Calculated properties

Crystal; Theory; Computed minimum direct energy gap [eV]; Computed Eg (with SOC) [eV]
Ruddlesden-Popper Ba2ZrO4; hybrid DFT (HSE06); 4.79; 4.60